We ran HISS on H_i near the a-SiO₂/a-InGaZnO₄ interface (5.7 Å deep in the amorphous SiO₂ measured from interface #1, number of bonds: 1 to O for charge +1 e, 1 to Si for charge -1 e) (remark: one site in one model; shallow levels aren't counted; its depth differs with its charge) and found that its charge state stable throughout the band gap of amorphous InGaZnO₄ is 1 e. When an O vacancy with added H near the interface of amorphous Al2O3 on amorphous InGaZnO4 (0.7 Å into the amorphous InGaZnO4 from interface 2) is calculated with HSE (remark: one site in one model; shallow levels aren't counted; the passivant doesn't stay bonded at the defect), the charge state stable throughout the band gap of amorphous InGaZnO₄ is 3 e. We ran r²SCAN on a regular Ga atom (as a self-trapping site) near the interface of amorphous HfO2 on amorphous InGaZnO4 (distance to interface 1 = 6.4 Å, in a-InGaZnO₄, O coordination number 4) (remark: one site in one model; shallow levels aren't counted) and found that its charge state stable throughout the band gap of amorphous InGaZnO₄ is 0.00 e.